Task: estimate the r2SCAN+D3(BJ) result for krypton (Im-3m).
Answer: energy relative to the fcc structure 6.13 meV/atom

Task: estimate the rVV10 result for Xe (Fmmm).
Answer: energy relative to the fcc structure 33.72 meV/atom

Task: estimate the r2SCAN+D3(BJ) result for bcc Ar (Im-3m).
Answer: energy relative to the fcc structure 4.92 meV/atom